Computed values

compound, space group, system, theory, remark, result
bare RuAl(110), -, "Cl atom (bonded to Nb) of intact adsorbed NbCl5, coverage 1.00 per nm²", PBEsol ΔSCF on r2SCAN+rVV10 geometries, "not checked against measurements; at best metastable, as a reacted form is lower; a charge-transfer final state, so the main line may lie higher", "core-level Cl 2p3/2 binding-energy shift (relative to Cl bonded to Nb in gaseous NbCl5, a mean over 5 such atoms, after adding the adsorbate-free surface's work function) -3.61 eV"
alpha-quartz O2Si, "P3_221, No. 154", "Cu-Zr pair (Cu_i–Zr_Si), charge +2, spin 1/2, about C1 symmetry, nucleus: Zr with 4 O at 1.88 to 2.06 Å, part of the defect, 3.0 Å from the atom with the most spin", DFT-HSE06, hardly checked against measurements for such a metal; the isotropic part lacks core polarization, axial ⁹¹Zr hyperfine coupling b (A∥ = a + 2b) -0.38 MHz
In-Zn-O in the amorphous phase (In:Zn at. ratio 1:5), -, "O atom (bonded to 4 Zn at 1.93 to 1.99 Å), defect-free quenched configuration #6", r2SCAN with semicore states, such values missed their lab check; a learned potential made the glass, quadrupole coupling C_Q of ¹⁷O 3.53 MHz
oxygen vacancy with incorporated fluorine near the interface between amorphous HfO2 and the amorphous SiO2 beneath it, -, 2.7 angstroms inside the HfO2 (amorphous) from interface 1, DFT-HSE06, one site in one model; shallow levels aren't counted; includes a wider rearrangement of the stack, stable charge with the Fermi level at the VBM of amorphous HfO2 1 e; stable charge with the Fermi level at the CBM of amorphous HfO2 -1 e
amorphous In-Ga-Zn-O (In:Ga:Zn = 1:3:6), -, "Zn atom (bonded to 4 O; 3.33 Å from the defect) at interstitial H (charge +1; as a hydroxyl; nearest metals Zn at 2.5 Å, Ga at 2.7 Å, In at 2.8 Å, Zn at 3.0 Å and Zn at 3.1 Å)", LAK on r2SCAN geometries, such values missed their lab check; a learned potential made the glass, quadrupole coupling C_Q of ⁶⁷Zn 26.4 MHz
bare (110) face of Mo, -, "one impact of a neutral 25 eV Xe atom, θi = 0° from the normal, aim point 0.1 Å off the topmost Mo, impact parameter b = 0.10 Å (top Mo) and 1.47 Å (Mo, 2.1 Å deep), T_slab = 0 K, at peak projectile force F_max", PBEsol on r2SCAN geometries, "not checked against measurements; one trajectory, not a mean", potential energy (relative to the slab at rest and the projectile far away) 11.03 eV
abstraction Ga(C2H5)3(g) + Br(g) → Ga(C2H4)(C2H5)2(g) + HBr(g), -, -, ωB97X-D3(BJ), -, reaction entropy at 298 K and 1 bar 21.4 J/(mol K); zero-point contribution to the reaction enthalpy -15.5 kJ/mol
gaseous dimethyl disulfide (Me2S2), -, "S atom (bonded to C and S; one of 2 alike), isolated, in vacuum", CCSD(T) with a fixed core hole on r2SCAN+rVV10 geometries, -, core-level S 2p3/2 binding-energy shift (relative to S bonded to 2 H in gaseous H2S) -0.90 eV
In-Zn-O in the amorphous phase (In:Zn at. ratio 1:3), -, "Zn atom (bonded to 4 O; 2.58 Å from the defect) at interstitial H (charge +1; as a hydroxyl; nearest metals Zn at 2.4 Å, Zn at 2.4 Å, Zn at 2.6 Å, Zn at 2.6 Å and In at 2.6 Å)", HSE06 on r2SCAN geometries, such values missed their lab check; a learned potential made the glass, quadrupole coupling C_Q of ⁶⁷Zn 23.9 MHz
amorphous Ta2O5 with 4.7 OH per nm², -, "reaction O-H* + O-AlMe2* → (O)2AlMe* + CH4 (later ligand exchange; following O-H* + AlMe3 → O-AlMe2* + CH4; the grafted Al is bonded to one O and one OH of the surface), 1.27 nm² cell", HSE06-D3(BJ)//r2SCAN+rVV10, not checked against measurements; one patch of a glass that a learned potential made, "reaction energy (to the separated products) 0.04 eV; reaction energy (to the separated products, at the best site found) -0.75 eV; reaction energy (to the adsorbed products, before desorption) -0.22 eV; desorption energy of the gaseous product 0.27 eV"
CSi, "P6_3mc, No. 186", "substitutional O on the C site at the C-core 90° Shockley partial in the basal plane, 4H polytype, Burgers vector 1/3⟨1-100⟩, line along ⟨11-20⟩, glide plane (0001), core structure: glide set, with the single-period reconstruction, one defect per 12.3 Å of line", DFT-r2SCAN, -, "distance from O to its nearest atom (at the core, charge 0) 1.73 Å; Löwdin charge of O (at the core, charge 0) -0.73 e; distance of its best site from the core's centre (charge 0) 1.4 Å; excess Voronoi volume of its best site in the clean core (charge 0) -6.0 %"
Al(CH2CHCH2)Cl(a) → Al(CH2CHCH2)(a) + Cl(a) on the Al-terminated (10-11) face of Ni2Al3, -, -, r2SCAN+rVV10//rev-vdW-DF2, this method puts whole depositions too far uphill, reaction energy (each species adsorbed separately) 0.06 eV